Calculated properties

* TaCr2 [Fd-3m], Bi substituting for Ta, 1 in 8: r2SCAN N(E) within ~0.4 eV of EF 0.903 states/eV per atom
* CrInMo₄V₆ [Imm2, no. 44]: r2SCAN N(E) within ~0.4 eV of EF 0.776 states/eV per atom, mixing energy relative to V₆Cr₅In and V₆Mo₅In in the Immm structure 6.146 meV/atom
* SbSeZr (100) surface [Immm, no. 71], 9.4 Å thick film: PBEsol N(E) within ~0.2 eV of EF 0.189 states/eV per atom
* CoGe₄Mo₄Ni₃ [Pm, no. 6]: r2SCAN volume per atom 13.4 Å3/atom
* AgAlTe2 [I-42d]: r2SCAN0 calculated largest spacing between adjacent energy levels near the Fermi level 3.089 eV, calculated energy separation between the highest filled and lowest empty states 3.089 eV; vs expt.: band gap = 2.2 eV (chalcopyrite)
* Se₄Ta₃ [P6₃/m, no. 176]: PBEsol volume per atom 21.1 Å3/atom
* TlAsTe2 [R3m], neutral Te vacancy (site 2 of 2), 28-atom cell, from the pure elements: r2SCAN defect formation enthalpy ΔHf 1.80 eV
* BiBO3 [P21/c], Hf substituting for Bi, 1 in 8: r2SCAN+D3(BJ)-ATM total spin magnetic moment of the cell 1 μB, maximum atom-resolved spin moment 0.210 μB
* BiInS₃ [Pnma, no. 62]: HISS me* 0.41 m_e
* Ga₂SSe₂ (010) surface [Cm, no. 8], 7.5 Å thick film: HSE12s calculated lowest direct bandgap 3.227 eV
* FeNi7 [P4/mmm], neutral Ni vacancy (site 2 of 3), 32-atom cell, Fe-rich: r2SCAN defect formation enthalpy ΔHf 1.59 eV
* AlB2-type molybdenum diboride: WC N(E) within ~0.4 eV of EF 0.489 states/eV per atom
* GePdS₃ [Cmc2₁, no. 36]: HSE06 calculated energy band gap 1.70 eV
* Au₄S₃Tl₂ [Pmmn, no. 59], Pb atom occupying an Au lattice site (site 2 of 2), substituted fraction x = 1/16: HSE06 (remark: doubtful: it includes the strain energy of another functional's geometry) substitutional energy 1.11 eV
* Ag₂Br₆GeSn [R3, no. 146], neutral Ge monovacancy, 40-site supercell, all Δμ = 0 relative to the elemental phases: r2SCAN defect formation enthalpy ΔHf 1.30 eV
* Pt₃Te₂ (0001) surface [R32, no. 155], 10.6 Å thick film: LDA calculated energy band gap 0.00 eV